DFT results

According to r²SCAN, HfVF<sub>6</sub> (Fm-3m) has an enthalpy of formation of -3.69 eV/atom.